Ni₂Cu₂Al₃ (C2/m), (001)-oriented surface, 17.6 Å thick by GGA-PBE → surface energy 1.72 J/m2